Simulation summary

| compound | system | theory | remark | leading-edge position of the O K-edge XAS at σ_abs = 0.25 Mb [eV] | normalized first moment of the O K-edge XAS spectrum over 528–548 eV [eV] | O K-edge XANES peak energy (peak 1 of 3) [eV] | O K-edge absorption peak energy (2nd of 3 peaks) [eV] | E_peak (O K-edge absorption, peak 3 of 3) [eV] |
|---|---|---|---|---|---|---|---|---|
| InGaZnO4 in a low-density amorphous state at 4.75 g/cm³ | O atom (neighbours Zn at 1.82 Å (which has 3 O), In at 2.07 Å (6 O), In at 2.12 Å (5 O)), defect-free, quenched sample 7, 1 eV broadening, energy scale calibrated to ZnO's measured peak | LAK with a full core hole on r2SCAN geometries | such values missed their lab check; a learned potential made the glass | 530.91 | 538.55 | 533.4 | 536.5 | 540.7 |